Simulation summary

BaMg4GeSb2 (P4/mmm, tetragonal), element: Ba | PBEsol, harmonic | 1D u_rms (Ba, 298 K, PBEsol) 0.146 angstrom